First-principles data

r2SCAN meta-GGA gives Nb_Mo (next to 4 S and 2 Se) in Mo₂S₃Se₅V₂ [#6] (sublattice concentration 1/4) a spin polarization near EF of -20.25 % and a largest on-site spin moment of 0.910 μB.
DFT-LDA predicts that Cu2Ti3CrS8 [R-3m] (remark: not the ground state; doubtful) has a spin polarization near EF of -0.42 %.
GGA-PBEsol gives Fe_Sn in diamond cubic tin (doped with 3.12% iron) (remark: doubtful) a spin polarization near EF of -13.64 % and a net spin magnetization integrated over the cell of 3.986 μB.
GGA-PBEsol predicts that Pb_Fe in full-Heusler Co₂FeSi (sublattice concentration 1/8) (remark: doubtful) has a spin polarization near EF of -61.91 %.
rMS-RPBEl predicts that a (010) thin film of Ga₃PtRu₂ (around 13 Å thick, {110} surface in the parent cubic setting, substitutional Fe on the outermost Ru sites) has a spin polarization near EF of -42.06 % and a largest on-site spin moment of 2.380 μB.
r2SCAN meta-GGA gives a neutral Co vacancy in HfCo2Ga [P63/mmc] (32-atom cell) a spin polarization near EF of -17.68 % and a largest on-site spin moment of 1.254 μB.
HSE06 hybrid DFT predicts that the (100) surface of Mn2Ga5 [P4/mbm] (4.3 Å film) (remark: doubtful) has a spin polarization near EF of -13.90 %.
HSE06 hybrid DFT predicts that a (010)-oriented surface of Fe₅Ni₃PdPt [#38] (film 3.6 angstroms in thickness) (remark: doubtful) has a spin polarization near EF of -31.25 %.
HSE06 hybrid DFT gives a (110)-oriented surface of Au₂MgMn [#225] (film 9.0 angstroms in thickness) a spin polarization near EF of -9.42 % and a largest on-site spin moment of 4.628 μB.
HSE06 hybrid DFT predicts that a (110)-oriented surface of CoFe₆NiPt₂ [#99] (film 5.8 angstroms in thickness) (remark: doubtful) has a spin polarization near EF of -1.78 %.
SOGGA predicts that a (110) thin film of Co₂SiTi (thickness ~8 Å, Rh replacing the outermost Co atoms) has a spin polarization near EF of 11.60 %.
r2SCAN meta-GGA gives As_O (site 2 of 3) in Ruddlesden–Popper O₇Sr₃V₂ (sublattice concentration 1/28) a spin polarization near EF of 89.37 %, a net spin magnetization integrated over the cell of 6.996 μB and a largest on-site spin moment of 1.049 μB.
r2SCAN meta-GGA gives neutral V_Ga in Co₂Ga₄Mn [#123] (simulation box of 28 atoms) (remark: doubtful: the run may have ended in a false, metastable or unconverged electronic or spin state) a spin polarization near EF of -6.95 % and a net spin magnetization integrated over the cell of 2.844 μB.
HSEsol gives a (0001)-oriented surface of Co₄Ni₃ [#176] (film 9.9 angstroms in thickness) (remark: doubtful) a spin polarization near EF of 14.36 %.
r²SCAN+rVV10 gives neutral Cuᵢ in CoIrO₆Pb [#149] (simulation box of 27 atoms) a spin polarization near EF of -12.47 %, a net spin magnetization integrated over the cell of 5.355 μB and a largest on-site spin moment of 0.647 μB.
mBEEF predicts that a sheet of MnAlTe4 [P2/m] (1 layer) has a spin polarization near EF of 9.96 % and a largest on-site spin moment of 3.447 μB.